Simulation summary

Cl substituting for Pt in PtN2 (Pa-3) (1 in 8) was studied in WC (remark: doubtful: it includes the strain energy of another functional's geometry), where its substitution energy equals 5.42 eV. Within r2SCAN+rVV10, a neutral As vacancy (site 2 of 2) in Rb2As3 (Fmmm) (30-atom cell) is found to have a net μ_spin per cell of 1 Bohr magnetons and a largest on-site spin moment of 0.155 Bohr magnetons. The (0001) surface of Ta (P63/mmc) (13.7 Å film) was studied in hybrid DFT (HSE06), where its work function Φ equals 3.13 eV. In the lab, Ta (Im-3m) shows a work function of 4.2 eV (approximate value). Within BLYP, the (100) surface of Mg2Zn3S4Se (Imm2) (7.8 Å film) is found to have an E_vac − E_CBM of 3.00 eV. La3Ga (P63/mmc) was studied in hybrid DFT (HSE06), where its near-Fermi-level density of states (DOS, window half-width ≈ 0.4 eV) equals 0.844 states/eV per atom. Within r2SCAN+SOC, Nb2Au (P4/nmm) is found to have a near-Fermi-level density of states (DOS, window half-width ≈ 0.4 eV) of 0.777 states/eV per atom. Within DFT (r2SCAN), BiMg5 (P-62m) is found to have a unit cell dimension a of 5.565 Å, a cell parameter along the c axis of 5.330 Å, a mass per unit volume of 3.840 g/cm^3, an avg. NN distance rNN of 3.198 Å and a minimum interatomic distance of 3.183 Å. The (11-20) face of As2B4PSb (R3m) (3.4 Å thick) was studied in DFT (r2SCAN), where its E_vac − E_CBM equals 4.09 eV. Within hybrid DFT (HSE06), the (001) face of orthorhombic bismuth manganese trioxide (8.1 Å thick) (remark: doubtful: it includes the strain energy of another functional's geometry) is found to have a specific surface energy of 0.30 J m⁻². A phosphorus-on-tellurium substitution (site 3 of 3) in Nb2Se5Te3W2 (P1) (1 in every 6 substituted) was studied in rev-vdW-DF2, where its near-Fermi-level density of states (DOS, window half-width ≈ 0.4 eV) equals 0.584 states/eV per atom. Within SevenNet-l3i5 (machine-learned potential), a tin-on-magnesium substitution in AlB2-type magnesium diboride (P6/mmm) (1 in every 24 substituted) is found to have a substitution energy of 1.49 eV. Within PET-MAD-S 1.6 (machine-learned potential), Ag2CaZn2 (I4/mmm) is found to have a lowest optical phonon frequency at Γ (imaginary shown as negative) of 43.84 1/cm. A neutral tantalum antisite on the hafnium site (next to 6 Te) in Hf2Se3TaTe3 (P3m1) (36-atom cell, μi = μi(pure element)) was studied in vdW-DF3-opt2 (remark: doubtful: it includes the strain energy of another functional's geometry), where its E_form equals 1.43 eV. Within DFT-PBEsol, I substituting for Te (site 3 of 3) in MgZn2Te3 (Cc) (1 in 18) is found to have a substitution energy of 1.16 eV. Within r2SCAN+SOC, a palladium-on-gold substitution in AuNb6Rh (Pm-3) (1 in every 4 substituted) is found to have a substitution energy of -0.01 eV. Within MS2, Cl6Fr2Te (Fm-3m) is found to have an E_f of -1.39 eV/atom. Within hybrid DFT (HSE06), the (11-20) face of RuV2 (P-3m1) (8.4 Å thick) is found to have a calculated electronic band gap of 0.00 eV. Within optB88-vdW, a lithium-on-hafnium substitution in cubic trihafnium tetranitride (1 in every 12 substituted) (remark: doubtful: it includes the strain energy of another functional's geometry) is found to have a substitution energy of 5.68 eV. The (110) face of La2Sb (Pnma) (8.1 Å thick) was studied in hybrid DFT (HSE06) (remark: doubtful: it includes the strain energy of another functional's geometry), where its specific surface energy equals 0.73 J m⁻². Within DFT-PBEsol, rubidium hexaiodopalladate(IV) (I4/m) (remark: doubtful: it relaxed to a cell whose proportions differ from the given one's by over 8%) is found to have an electron band mass of 0.67 m_e. A sheet of PtS3SeSn (Cm) (3 ML) was studied in r2SCAN+D3(BJ) (remark: doubtful), where its E_vac − E_CBM equals 5.08 eV. Within DFT-PBEsol, the (110) surface of Sr2Rh3Sb4 (Fmmm) (10.3 Å film) is found to have a work function Φ of 3.79 eV. Within hybrid DFT (HSE06), an aluminum-on-silicon substitution (4-fold site) in Cu4La2Si3Zn (C222) (1 in every 9 substituted) is found to have a substitution energy of 0.16 eV. An indium-on-tin substitution in S2Se2SnV (P-3m1) (1 in every 4 substituted) was studied in DFT (r2SCAN), where its near-Fermi-level density of states (DOS, window half-width ≈ 0.4 eV) equals 0.473 states/eV per atom, its spin polarisation in the vicinity of the Fermi level equals 52.93 %, its net μ_spin per cell equals 3.611 Bohr magnetons and its largest on-site spin moment equals 1.332 Bohr magnetons.